DFT results

1. a shorted capacitor of polar (Pca21) ZrO2 (111) between Ru(0001) electrodes, 6 cation planes thick, hcp Ru strained to fit the film, abrupt single-domain model, polarization counted from cubic fluorite, with 1/2 H added for each outermost cation at its top interface, polarized toward the top interface: r2SCAN+rVV10 (remark: not checked against measurements) out-of-plane electric field in the film (negative when opposite to the polarization) 0.7 MV/cm
2. tetragonal P4mm BaTiO3(001) ferroelectric capacitor with Cr(001) electrodes under short-circuit boundary conditions, 16 cation planes thick, ending in TiO2 below and BaO above, bcc Cr strained to fit the film, abrupt single-domain model, polarized away from the top interface: LDA on r2SCAN+rVV10 geometries (remark: not checked against measurements; carriers spilled into the film in r2SCAN+rVV10, so barriers and fields reflect a pinned band edge, not the interface) out-of-plane electric field in the film (negative when opposite to the polarization) 1.5 MV/cm
3. tetragonal P4mm PbZr0.5Ti0.5O3(001) ferroelectric capacitor with Cr(001) electrodes under short-circuit boundary conditions, 17 cation planes thick, ending in (Zr,Ti)O2, ordered alloy, bcc Cr strained to fit the film, abrupt single-domain model: RPBE on r2SCAN+rVV10 geometries (remark: not checked against measurements; carriers spilled into the film in r2SCAN+rVV10, so barriers and fields reflect a pinned band edge, not the interface) out-of-plane electric field in the film (negative when opposite to the polarization) -1.8 MV/cm
4. shorted MIM structure with cobalt-terminated CoAl(001) plates and a (001)-oriented P4mm PbZr0.5Ti0.5O3 insulator, 16 cation planes thick, ending in (Zr,Ti)O2 below and PbO above, ordered alloy, CsCl-type CoAl strained to fit the film, abrupt single-domain model, polarized toward the top interface: RPBE on r2SCAN+rVV10 geometries (remark: not checked against measurements; sensitive to spin; a band edge may be pinned at the Fermi level) out-of-plane electric field in the film (negative when opposite to the polarization) -2.8 MV/cm